Relaxed structures from a DFT study of the aqueous equilibrium [Ge(OH)4] + C7H6O3 ⇌ [Ge(C7H5O3)(OH)3(H2O)]; ligand, in any protonation state: salicylate

They can include metastable forms and fragments. Learned potentials proposed many of the starting structures.

A dissolved species (7 C, 1 Ge, 10 H and 7 O atoms, singlet), relaxed in B3LYP-D4 in a continuum of water:
25
pbc="F F F"
Ge 1.549 -1.961 0.818
O -1.084 3.038 1.161
C -1.397 2.496 -0.034
C -2.229 3.226 -0.897
C -2.577 2.704 -2.139
C -2.105 1.446 -2.549
C -1.28 0.719 -1.7
C -0.912 1.224 -0.436
C -0.032 0.452 0.463
O 0.291 0.899 1.587
O 0.378 -0.7 0.017
H -2.592 4.204 -0.572
H -3.226 3.284 -2.8
H -2.382 1.043 -3.525
H -0.903 -0.258 -2.001
O 2.652 -1.858 -0.575
O 0.273 -3.202 0.787
O 1.928 -1.118 2.334
O 2.932 -3.421 1.633
H -0.497 2.391 1.631
H 3.459 -2.382 -0.448
H 0.573 -4.054 1.142
H 1.409 -0.279 2.329
H 2.969 -4.289 1.192
H 2.805 -3.605 2.58

A dissolved species (7 C, 1 Ge, 8 H and 6 O atoms, singlet), relaxed in B3LYP-D4 in a continuum of water:
22
pbc="F F F"
Ge -0.131 -1.797 2.582
O 0.837 2.762 -0.177
C 0.439 1.867 -1.102
C 0.377 2.282 -2.442
C -0.032 1.391 -3.429
C -0.386 0.069 -3.108
C -0.326 -0.35 -1.787
C 0.084 0.533 -0.765
C 0.151 0.103 0.634
O -0.18 -1.163 0.87
O 0.495 0.85 1.559
H 0.653 3.31 -2.685
H -0.076 1.729 -4.467
H -0.706 -0.621 -3.891
H -0.597 -1.371 -1.519
O 1.457 -1.617 3.324
O -1.483 -0.967 3.362
O -0.295 -3.545 2.449
H 0.82 2.315 0.705
H -1.631 -1.269 4.275
H 1.72 -0.685 3.407
H -1.191 -3.828 2.202

A dissolved species (7 C, 1 Ge, 8 H and 6 O atoms, singlet), relaxed in B3LYP-D4 in a continuum of water:
22
pbc="F F F"
Ge 1.007 -1.447 -1.038
O 0.988 0.067 -0.066
C -0.115 0.698 0.409
C 0.129 1.832 1.202
C -0.927 2.558 1.74
C -2.253 2.168 1.497
C -2.497 1.05 0.712
C -1.446 0.294 0.153
C -1.804 -0.886 -0.678
O -2.973 -1.196 -0.901
O -0.834 -1.621 -1.192
H 1.166 2.122 1.382
H -0.716 3.437 2.355
H -3.084 2.737 1.919
H -3.521 0.732 0.511
O 3.111 -1.098 -0.855
O 1.233 -1.345 -2.794
O 1.176 -2.995 -0.187
H 3.408 -0.864 0.042
H 3.695 -1.817 -1.157
H 2.157 -1.195 -3.051
H 2.099 -3.23 -0.003

A dissolved species (7 C, 1 Ge, 6 H and 5 O atoms, singlet), relaxed in B3LYP-D4 in a continuum of water:
19
pbc="F F F"
Ge 1.481 0.225 -1.911
O 1.086 -0.869 -0.565
C 0.121 -0.594 0.358
C 0.02 -1.502 1.421
C -0.942 -1.323 2.41
C -1.822 -0.232 2.355
C -1.723 0.668 1.304
C -0.758 0.514 0.285
C -0.748 1.537 -0.792
O 0.198 1.473 -1.751
O -1.556 2.447 -0.852
H 0.711 -2.346 1.448
H -1.007 -2.042 3.231
H -2.576 -0.09 3.131
H -2.399 1.522 1.246
O 2.996 1.089 -1.716
O 1.325 -0.728 -3.374
H 1.835 -0.369 -4.121
H 3.756 0.621 -2.106

A dissolved species with 12 outer waters (7 C, 1 Ge, 32 H and 18 O atoms, singlet), relaxed in B3LYP-D4 in a continuum of water:
58
pbc="F F F"
Ge 0.446 -1.07 -0.328
O 0.641 3.927 -2.435
C 0.632 3.099 -3.503
C 0.691 3.663 -4.785
C 0.684 2.839 -5.906
C 0.62 1.441 -5.775
C 0.562 0.877 -4.508
C 0.565 1.689 -3.356
C 0.503 1.112 -2.007
O 0.45 -0.212 -1.944
O 0.498 1.803 -0.981
H 0.744 4.749 -4.88
H 0.731 3.29 -6.901
H 0.616 0.804 -6.662
H 0.513 -0.205 -4.387
O 1.873 -0.628 0.601
O -1.093 -0.676 0.448
O 0.569 -2.763 -0.799
H 0.586 3.365 -1.618
H -1.286 -1.33 1.193
H 1.706 0.178 1.186
H -0.271 -3.263 -0.586
O 0.333 -2.162 4.153
H 0.353 -2.772 4.906
H 1.115 -2.412 3.582
O 1.396 1.422 2.197
H 1.424 1.075 3.125
H 0.445 1.643 2.041
O -1.277 1.805 1.657
H -1.827 1.699 2.447
H -1.309 0.931 1.203
O 2.436 -2.584 2.545
H 2.303 -1.855 1.9
H 2.378 -3.389 1.981
O -1.629 -2.482 2.281
H -2.555 -2.276 2.544
H -1.031 -2.395 3.063
O 2.188 -4.559 0.609
H 1.655 -3.937 0.063
H 1.581 -5.288 0.812
O -4.286 -1.783 2.211
H -4.96 -2.452 2.401
H -4.151 -1.823 1.233
O 1.374 0.345 4.711
H 0.792 0.839 5.307
H 0.94 -0.535 4.596
O -3.529 -1.874 -0.494
H -2.778 -1.261 -0.365
H -3.085 -2.746 -0.479
O -1.666 -3.996 0.016
H -1.636 -3.647 0.94
H -1.674 -4.962 0.087
O 3.061 3.408 1.245
H 2.453 2.729 1.621
H 2.594 4.248 1.367
O -1.199 6.092 -2.518
H -0.661 6.896 -2.573
H -0.546 5.364 -2.481

A dissolved species with 12 outer waters (7 C, 1 Ge, 34 H and 19 O atoms, singlet), relaxed in B3LYP-D4 in a continuum of water:
61
pbc="F F F"
Ge 0.619 0.23 -0.423
O -3.189 4.081 0.869
C -2.769 4.395 -0.374
C -3.322 5.524 -1
C -2.913 5.881 -2.282
C -1.948 5.123 -2.966
C -1.398 4.005 -2.35
C -1.793 3.621 -1.054
C -1.207 2.432 -0.398
O -1.568 2.099 0.754
O -0.314 1.78 -1.076
H -4.071 6.108 -0.462
H -3.352 6.762 -2.757
H -1.633 5.409 -3.971
H -0.647 3.407 -2.866
O 1.504 0.238 -1.975
O -0.893 -0.701 -0.315
O 1.46 1.048 0.907
O 1.705 -1.511 0.026
H -2.689 3.264 1.139
H 2.195 -0.441 -2.013
H -0.893 -1.388 0.404
H 0.982 1.079 1.787
H 1.406 -2.299 -0.522
H 1.66 -1.808 0.984
O -1.085 -2.462 1.74
H -1.179 -3.33 1.285
H -0.183 -2.477 2.13
O 0.452 1.12 3.364
H -0.4 0.629 3.297
H 1.105 0.514 3.773
O -2.006 0.051 2.678
H -1.834 -0.856 2.355
H -1.904 0.621 1.889
O 3.991 0.589 1.883
H 4.345 -0.116 1.299
H 3.123 0.806 1.467
O 1.364 2.016 -4.099
H 1.42 1.383 -3.348
H 2.027 1.704 -4.731
O 2.68 -0.454 4.007
H 3.291 -0.077 3.317
H 3.214 -0.609 4.8
O -1.255 -2.295 -2.565
H -1.224 -1.649 -1.823
H -1.981 -2.915 -2.321
O 1.559 -2.388 2.526
H 2.017 -3.233 2.649
H 1.983 -1.747 3.157
O 4.531 -1.374 -0.059
H 4.858 -2.237 0.236
H 3.557 -1.483 -0.124
O 0.809 -3.556 -1.404
H 1.423 -4.004 -2.005
H 0.103 -3.139 -1.975
O -3.083 -4.202 -1.667
H -2.471 -4.482 -0.947
H -3.851 -3.822 -1.213
O -1.1 -4.747 0.186
H -0.906 -5.629 0.539
H -0.318 -4.49 -0.359
